Simulation summary

pristine W(110), inhibitor layer of butyltrihydroxysilane (bound by Si(nBu)(OH)3 → SiC4H11O3* + ½ H2), 1.48 nm² cell, 0.7 molecules per nm² by r2SCAN+rVV10 → work function 4.29 eV